DFT results

| crystal | space group | case | functional | remark | result |
|---|---|---|---|---|---|
| Pb4GeTe5 | R-3m | (11-20) surface, 6.7 Å film | HSE06 hybrid DFT | - | computed bandgap energy 0.2 eV |
| Mg5STe4 | I-4m2 | (100) surface, 4.5 Å film | r2SCAN meta-GGA | - | avg. NN distance rNN 2.614 Å; slab thickness between the outermost nuclei 3.841 Å; minimum distance between any two atoms 2.385 Å |
| HfIr2Zn | Fm-3m | Ga on the Zn site, sublattice concentration 1/8 | DFT (PBEsol) | doubtful | DOS within ~0.4 eV of EF 0.411 states/eV per atom |
| YbPt2B | P6222 | - | DFT (PBEsol) | doubtful: the average over energy may be far from the value at the Fermi level itself, and can even change the other way | DOS within ~0.4 eV of EF 4.072 states/eV per atom |